Formula; Symmetry; System; Theory; Average surface stress (fxx + fyy)/2 (positive in tension) [N/m]
rock-salt chromium mononitride(111) slab; -; outermost layer half a layer of Cr, subsurface N; r²SCAN; 0.1
triclinic Ca13Rh2(10-3) slab; P-1; outermost layer Ca13Rh2, subsurface Ca13Rh2; r²SCAN; 0.3
tetragonal Nb2CrB2(100) slab; P4/mbm; outermost layer half a layer of Cr, subsurface B; r²SCAN; 2.6
Y5Ir2In4; Pbam; (100) surface, ending in Y over In; r²SCAN; 0.5